Computed values

formula & case & method & remark & result \\
\hline
amorphous Si3N4 with 4.3 NH2 and 4.3 NH per nm² & reaction Mo(CO)6 → MoC6O6(NH2)* (in which the surface's Si-N bond parts, with what it took from the surface in brackets) at a full inhibitor layer of benzotriazole (bound by benzotriazole + NH2* → C6H4N3* + NH3; 3.4 per nm²), less one molecule per cell,, 1.16 nm² cell & HSE06-D3(BJ)//r²SCAN+rVV10 & not checked against measurements; from a constrained structure, not a true saddle; its edge-sharing tetrahedra may be unusually reactive; one patch of a glass that a learned potential made; the slab has a lower form & ΔE‡ relative to the separated reactants 3.01 eV; activation barrier from the adsorbed state 3.76 eV; transition-state destabilization by the inhibitor (positive if raised), inhibited minus uninhibited surface at their respective best sites 2.13 eV \\
clean (110) surface of tungsten & reaction Hf(NMe2)4 → Hf(NMe2)3* + NMe2* (Hf(NMe2)4 = tetrakis(dimethylamido)hafnium) at a full inhibitor layer of butyl(dimethylamino)dimethylsilane (bound by SiMe2(nBu)(NMe2) → SiC8H20N* + ½ H2; 2.0 per nm²), A = 1.48 nm² per cell & optB88-vdW//r²SCAN+rVV10 & not checked against measurements & ΔE‡ relative to the separated reactants 1.63 eV; activation barrier from the adsorbed state 2.84 eV; transition-state destabilization by the inhibitor (positive if raised), inhibited minus uninhibited surface at their respective best sites 4.60 eV \\
a-HfO₂ surface covered with fluorine at 6.7 atoms/nm² & reaction aniline → NHPh* + H* (by N-H scission), A = 1.19 nm² per cell & r²SCAN+rVV10 & this method missed its lab check on barriers; one patch of a glass that a learned potential made; the slab has a lower form & ΔE‡ relative to the separated reactants -0.35 eV \\
bare Co(0001) & reaction Ru(EtCp)2 → C14H17Ru* + H* (by C-H scission; Ru(EtCp)2 = bis(ethylcyclopentadienyl)ruthenium) at a full inhibitor layer of (dimethylamino)trimethylsilane (bound by SiMe3(NMe2) → SiC5H14N* + ½ H2; 2.0 per nm²), 1.47 nm² cell & optB88-vdW//r²SCAN+rVV10 & not checked against measurements; the inhibitors move aside, over an unknown barrier & ΔE‡ relative to the separated reactants 0.02 eV; activation barrier from the adsorbed state 1.12 eV; transition-state destabilization by the inhibitor (positive if raised), inhibited minus uninhibited surface at their respective best sites 0.47 eV; E(adsorbed products) − E(separated reactants) -0.38 eV \\